DFT results

Within r2SCAN+rVV10 with HSE06 band edges, P21/m PbTi3O7(001) on P63/mmc MoSe2(0001) is found to have a valence offset (film less substrate) of -1.67 eV and a conduction offset (film less substrate) of 0.217 eV.

P63/mmc MoS2(0001) on P-3m1 SrMg2Bi2(0001) was studied in r2SCAN+rVV10 with HSE06 band edges, where its valence offset (film less substrate) equals -1.63 eV and its conduction offset (film less substrate) equals -0.749 eV.

Within r2SCAN+rVV10 with HSE06 band edges, monoclinic Nb2O5(100) on orthorhombic LaGaO3(110) is found to have a valence offset (film less substrate) of 0.402 eV and a conduction offset (film less substrate) of -0.995 eV.

F-43m ZnTe(100) on Fm-3m PbS(100) was studied in r2SCAN+rVV10 with HSE06 band edges, where its valence offset (film less substrate) equals 0.149 eV and its conduction offset (film less substrate) equals 1.74 eV.

Within r2SCAN+rVV10 with HSE06 band edges, rhombohedral RbLaO2(0001) on cubic AgCl(100), fit 4 is found to have a valence offset (film less substrate) of 1.54 eV and a conduction offset (film less substrate) of 3.92 eV.

C2/c Ta2O5(110) on Fm-3m NaCl(110), fit 3 was studied in r2SCAN+rVV10 with HSE06 band edges, where its valence offset (film less substrate) equals 0.362 eV and its conduction offset (film less substrate) equals -1.64 eV.

cubic ScF3(110) on cubic MgAl2O4(110) was studied in r2SCAN+rVV10 with HSE06 band edges, where its valence offset (film less substrate) equals -3.06 eV and its conduction offset (film less substrate) equals -1.54 eV.

4H-CdBr2(0001) [4H polytype] on fluorite CaF2(111), fit 2 was studied in r2SCAN+rVV10 with HSE06 band edges, where its valence offset (film less substrate) equals 1.73 eV and its conduction offset (film less substrate) equals -3.87 eV.